First-principles data

HSE06 run on vacant O site near the boundary between non-crystalline La2O3 and non-crystalline SiO2, 1.8 Å from interface 1 in a-La2O3, coordinated by 4 La (remark: one site in one model; this method missed its lab check) finished: isotropic La-139 hyperfine coupling of the atom with the most spin (charge state +1) = 436.3 MHz